beta-gallium(III) oxide (C2/m, No. 12), H at an interstitial site, charge +1, atom: Ga with 4 O at 1.80 to 1.94 Å, 2.4 Å from the defect
functional: r²SCAN ΔSCF
remark: such values missed their lab check, which had only other elements
core-level Ga 2p binding-energy shift (relative to the same site in the perfect crystal): 0.72 eV
core-level Ga 2p binding-energy shift (relative to the mean over Ga's sites in the perfect crystal): 0.77 eV
initial-state part of the Ga 2p shift (relative to the same site in the perfect crystal): 0.72 eV
final-state (screening) part of the Ga 2p shift (relative to the same site in the perfect crystal): 0.00 eV

Si22C22O33H66 supercell representing low-k OSG (SiCOH) with one terminal methyl per Si, reaction Si-CH3 + HCl → Si-Cl + CH4 of one molecule with one Si-CH3 bond, single site chosen for a low-energy product: bond length 1.85 Å, Si under attack with 2 O and 2 C neighbors, departing C with 3 H and 1 Si neighbors and angles to the bond of 110°, 111° and 112°
functional: PBE0-D3(BJ) on r²SCAN+rVV10 geometries
remark: the glass is a bond-switching model
calculated gap of the cell at Γ (before the molecule comes): 7.66 eV
calculated gap of the cell at Γ (with the molecule beside it, before it reacts): 7.66 eV
calculated gap of the cell at Γ (at the transition state): 6.40 eV
calculated gap of the cell at Γ (in the product): 7.65 eV

GeH4 adsorbed on a bare RuAl(110) slab, coverage 1.00 per nm², reacted: split into GeH2 (on Ru) and 2 × H (on Ru), 2 Ge-H bonds opened
functional: r²SCAN+rVV10
nonlocal dispersion term of the adsorption energy: -0.28 eV

α-cristobalite SiO2(101) with single silanols (one OH per surface Si) at 4.9 per nm², reaction O-SiMe3* + HfCl4 → O-HfCl3* + SiMe3Cl (inhibitor's displacement; following O-H* + SiMe3(NMe2) → O-SiMe3* + HNMe2; the grafted Si is bonded to one O of the surface), 1.63 nm² surface cell
functional: transition-state theory on ωB97M-V//r²SCAN+rVV10
remark: not checked against measurements
log10 of the rate of crossing the barrier in s⁻¹ (from the gas at 1 Torr, per free site, 200 °C): -9.0
log10 of the rate of crossing the barrier in s⁻¹ (from the gas at 1 Torr, per free site, 300 °C): -7.6
log10 of the rate of crossing the barrier in s⁻¹ (from the gas at 1 Torr, per free site, 400 °C): -6.5
log10 of the rate constant of crossing the barrier in s⁻¹ (from the adsorbed state, 100 °C): -13.8
log10 of the rate constant of crossing the barrier in s⁻¹ (from the adsorbed state, 200 °C): -8.5
log10 of the rate constant of crossing the barrier in s⁻¹ (from the adsorbed state, 300 °C): -5.0

an O vacancy holding one H in amorphous InGaZnO4 (cooled at 270 K/ps), charge -1, with H bonded to Zn at 1.55 Å, Zn at 1.88 Å, and 2.43 Å from the nearest O
functional: r2SCAN
remark: a learned potential made the glass; this method's wavenumbers just missed their lab check
highest harmonic wavenumber of H: 1852 cm-1
Bader charge of H: -0.40 e

the gas-phase reaction P(tBu)3 → PH(tBu)2 + Me2C=CH2
functional: transition-state theory on PBE0-D3(BJ)
remark: not checked against measurements
log10 of the high-pressure rate constant in s⁻¹ (200 °C): -15.0
log10 of the high-pressure rate constant in s⁻¹ (300 °C): -9.9
log10 of the high-pressure rate constant in s⁻¹ (400 °C): -6.3

HF/Si(111):F, with each top-layer Si bonded to a single F, molecular adsorption, coverage 0.87 nm⁻²
functional: RPBE-D3//r²SCAN+rVV10
remark: not checked against measurements; an idealized termination
adsorption energy (negative if bound): 0.04 eV

zirconium trialuminide(112) (I4/mmm, No. 139), outer planes as cut: Al2/AlZr/Al2/AlZr at depths of 0.0/0.7/1.3/2.0 Å, axes: 4.0 × 4.0 × 17.3 Å
functional: rev-vdW-DF2
remark: not checked against measurements
surface energy (at mid-range chemical potentials): 1.60 J/m2
surface energy (Al-poor limit): 1.66 J/m2
surface energy (Al-rich limit): 1.55 J/m2

amorphous mixed oxide of indium, gallium and zinc in the atomic proportions 5:1:3, In atom (neighbours O at 2.03, 2.05, 2.10 and 2.12 Å; nearest metal In at 3.18 Å; 2.35 Å from the defect) at an O vacancy (charge +1; the missing O was bonded to 4 In; nearest metals In at 2.0 Å, In at 2.3 Å, In at 2.4 Å, In at 2.6 Å and In at 3.7 Å)
functional: HSE06 on r²SCAN geometries
remark: not checked against measurements; a learned potential made the glass; it may ionize in a larger cell; this method's Ga and In couplings were 30 to 70% too small in two measured radicals; the isotropic part lacks core polarization; this form is never the stable one in HSE06
isotropic ¹¹⁵In hyperfine coupling: 158 MHz
principal ¹¹⁵In hyperfine value (smallest in size): 151 MHz
principal ¹¹⁵In hyperfine value (middle in size): 153 MHz
principal ¹¹⁵In hyperfine value (largest in size): 170 MHz

scandium trialuminide (Pm-3m, No. 221), off-center Co on the Sc site
functional: r2SCAN
remark: it's magnetic in only some functionals
relaxation volume (216-site supercell): -7.6 Å³
distance from the defect atom to the nearest Al atom: 2.41 Å
displacement of the Co defect atom from the center of its site: 0.73 Å
Bader charge of the Co defect atom: -2.36 e
local magnetic moment of the Co defect atom along the cell's: 0.48 μB

gaseous Zn(OSiH3), name: (siloxo)zinc
functional: binary-encounter-Bethe (BEB) theory on Hartree-Fock orbitals with an ωB97M-V threshold
remark: not checked against measurements
electron-impact ionization rate coefficient (Maxwellian electrons, kT = 2 eV): 2.5e-16 m³/s
electron-impact ionization rate coefficient (Maxwellian electrons, kT = 3 eV): 1.9e-15 m³/s
electron-impact ionization rate coefficient (Maxwellian electrons, kT = 5 eV): 1.2e-14 m³/s
electron-impact ionization rate coefficient (Maxwellian electrons, kT = 10 eV): 5.8e-14 m³/s

ionizing electron–Ge(O)H2 collision yielding a GeH2 cation made of loosely bound fragments, neutral O and 2 free electrons in the gas phase
functional: r²SCAN-D4//ωB97X-D3(BJ)
remark: not checked against measurements
thermochemical threshold energy at 0 K: 13.60 eV